With mBEEF, we obtain for CaMgAu2 (11-20) [No. 166] (thickness t = 11.6 Å) (remark: doubtful: it includes the strain energy of another functional's geometry) a surface energy of 0.84 J/m².
With DFT (PBEsol), we obtain for the (110) surface of TaW5 [C2/m] (6.0 Å film) a surface energy of 4.08 J/m².
Calculations on CrPd2Au6 (1 0 0) [No. 12] (thickness t = 11.5 Å) with DFT (PBEsol) (remark: not the ground state) yield a surface energy of 1.30 J/m².
With SevenNet-l3i5 (machine-learned potential), we obtain for the (10-10) surface of Mg3Rh2NiIn3 [P-62m] (6.5 Å film) a surface energy of 0.87 J/m².